| Formula | System | Theory | Remark | Quadrupole coupling C_Q of ¹⁷O [MHz] |
|---|---|---|---|---|
| amorphous InGaZnO4 | O atom (bonded to 3 Ga and 1 Zn at 1.86 to 2.17 Å), defect-free, quenched sample 7 | r2SCAN with semicore states | such values missed their lab check; a learned potential made the glass; the sign means little, as η is near 1 | 3.92 |